First-principles data

Q: What does HSE06 give for an O vacancy near the interface of amorphous ZrO2 on amorphous SiO2 (0.3 Å into the amorphous SiO2 from interface 2, at a site bonded to 1 Si + 2 Zr) (remark: one site in one model)?
A: The net spin magnetic moment in charge state +1 is 1 μB, the shortest distance between neighboring atoms across the vacancy, Si-Zr, charge state +1 is 3.05 Å and the maximum on-site spin moment from Hirshfeld partitioning, on Si, charge state +1 is 0.49 μB.

Q: What does optB88-vdW on rev-vdW-DF2 geometries give for an ordered monolayer of the amine C6H7N (R-NH2 → RNH2*, R = phenyl) on bare monoclinic ZrO2(-111) (2.25 molecules per nm², 1 per cell) (remark: this kind of calculation missed its lab check; such changes were mostly too negative)?
A: The surface-dipole contribution to the work function change on coating (vacuum-level step, no band bending) is -1.14 eV.

Task: estimate the HSE06 (partly with r2SCAN force constants) + T-matrix and Boltzmann transport result for B on Hf's site in monoclinic HfO2 (P21/c) (charge +3, B relaxed off the site, like an interstitial beside a vacancy, no free-carrier scattering, 1e20 defects/cm³) (remark: the same calculation in r2SCAN missed its lab check on dopants that give free carriers; the defect's scattering is probably a little low; the host's anharmonic force constants fit less well than usual).
Answer: avg. phonon-defect relaxation rate 1/τ_def (f = 1.5 THz) 16 ns⁻¹, avg. phonon-defect relaxation rate 1/τ_def (f = 2 THz) 52 ns⁻¹, avg. phonon-defect relaxation rate 1/τ_def (f = 3 THz) 130 ns⁻¹, avg. phonon-defect relaxation rate 1/τ_def (f = 4 THz) 130 ns⁻¹, avg. phonon-defect relaxation rate 1/τ_def (f = 6 THz) 150 ns⁻¹ and avg. phonon-defect relaxation rate 1/τ_def (f = 8 THz) 190 ns⁻¹

Task: estimate the harmonic transition-state theory on optB88-vdW//rev-vdW-DF2 result for CHNH2* → CNH2* + H* on Al/Cu-terminated η2-CuAl(001) (axes b < c < a) (remark: the same calculation in rev-vdW-DF2 missed its lab check on barriers).
Answer: decadic logarithm of the forward rate coefficient in s⁻¹ at 200 °C -0.6, decadic logarithm of the forward rate coefficient in s⁻¹ at 300 °C 2.0, decadic logarithm of the forward rate coefficient in s⁻¹ at 400 °C 3.8 and log10 kb (s⁻¹ per site, unit coverages) at 300 °C 8.6